With HISS, we obtain for monoclinic HgPb2ICl3 (Cm, no. 8) a hole effective mass (harmonic mean over directions) of 0.763 m₀ and a highest Γ-point phonon frequency of the simulation cell of 188.9 1/cm.

With PBEsol, we obtain for tetragonal CaCuBN (P4/nmm, no. 129) a theoretical density of 4.451 g/cm^3, an average nearest-neighbour interatomic distance of 1.837 Å, an a of 3.499 Å, a c of 7.829 Å and an average nearest-neighbor distance at the 4-coordinate Cu site of 2.216 Å.

With SG4, we obtain for Ta3Ru4Cu (Pmmm) an E_form of -0.28 eV atom⁻¹.

With HSE06+D3(BJ), we obtain for trigonal NbSnS2Se2 (P-3m1, no. 164) (+1.2% biaxial strain in the (0001) plane) (remark: without LO-TO splitting) a highest phonon wavenumber at q = 0 (without LO–TO splitting) of 375 1/cm.

With PBEsol, we obtain for SrAl2Po4 (I422) a hole effective mass (harmonic mean over directions) of 0.163 m₀.

With HSE06, we obtain for tetragonal Pt4Zn (I4/m, no. 87) a B_0 of 232 GPa.

Calculations on In3AlTe6 (Cm) with rVV10 yield an E_form of -0.26 eV atom⁻¹.

Calculations on hexagonal MoN (P6_3/mmc, no. 194) (+1% uniaxial strain along [0001], other dimensions held) with PBEsol yield a lowest optical-branch frequency at the BZ center (negative for an imaginary mode) of 111.8 1/cm.

With r²SCAN+rVV10+SOC, we obtain for monoclinic C3BrN (P2_1/m, no. 11) (at 1 GPa) a calculated band gap E_g of 3.48 eV.

With r2SCAN, we obtain for orthorhombic ScTaN2O (Pmc2_1, no. 26) a hole effective mass (harmonic mean over directions) of 0.690 m₀.

Calculations on tetragonal ZrAgCd2 (P4/mmm, no. 123) with PBEsol yield a V/N of 19.8 A^3/atom.

Calculations on B2NP (P-4m2) with RPA@r²SCAN yield an E_form of -0.43 eV atom⁻¹.